Computed values

Compound & Space group & Case & Theory & Remark & Result \\
\hline
4H-carborundum & No. 186 & silicon–silicon defect pair (SiC–SiC), 4H polytype, charge +1, spin 1/2, on the hexagonal site of C and the hexagonal site of C, about Cs symmetry, nucleus: C with 4 Si at 1.81 to 1.91 Å, 3.23 Å from the atom with the most spin & HSE06 hybrid DFT & - & smallest-magnitude principal value of the ¹³C hyperfine tensor -1.43 MHz; ¹³C hyperfine tensor eigenvalue with the second-largest absolute value -2.07 MHz; largest-magnitude principal component of the carbon-13 HFC tensor 5.29 MHz; core contribution to A_iso(¹³C) -2.13 MHz \\
a-In–Ga–Zn–O with cation ratio In:Ga:Zn = 3:1:2 & - & O atom (bonded to 3 In and 1 Zn; 3.41 Å from the defect) at two interstitial H from a split H2 (charge 0; as one H on metal and a hydroxyl; the metals nearest to either H are Zn at 1.6 Å, Zn at 1.9 Å, Ga at 2.3 Å, Zn at 2.5 Å and In at 2.7 Å) & HSE06 on r2SCAN geometries & such values missed their lab check; a learned potential made the glass; includes a lasting rearrangement of the glass & ¹⁷O QCC (C_Q) 2.61 MHz \\